Computed values

r2SCAN on HSE06 geometries gives a pair made of Al on a lattice site and N on a lattice site in diamond-cubic Ge (at the measured lattice, charge -1, spin 1/2, about Cs symmetry, nucleus: Ge with 4 Ge at 2.45 Å, 4.06 Å from the atom with the most spin) (remark: this charge is never the stable one; the isotropic part lacks core polarization) an isotropic ⁷³Ge hyperfine constant of -16.0 MHz and an anisotropic ⁷³Ge hyperfine coupling constant b (A∥ = a + 2b) of -1.67 MHz. r2SCAN on HSE06 geometries predicts that vanadium substituting for Ge in rutile GeO2 (charge 0, spin 1/2, about D2h symmetry, nucleus: Ge with 6 O at 1.87 to 1.92 Å, 2.89 Å from the atom with the most spin, mean of 2 alike) (remark: the isotropic part lacks core polarization) has an isotropic ⁷³Ge hyperfine constant of -36.2 MHz and an anisotropic ⁷³Ge hyperfine coupling constant b (A∥ = a + 2b) of -0.48 MHz. DD-PBE0 on HSE06 geometries predicts that Se substituting for Si in zincblende SiGe [F-43m] (an ordered alloy, charge +1, spin 1/2, about Td symmetry, nucleus: Ge with 4 Si at 2.40 Å, 3.78 Å from the atom with the most spin, mean of 12 alike) (remark: the isotropic part lacks core polarization) has an isotropic ⁷³Ge hyperfine constant of -6.94 MHz and an anisotropic ⁷³Ge hyperfine coupling constant b (A∥ = a + 2b) of -0.28 MHz.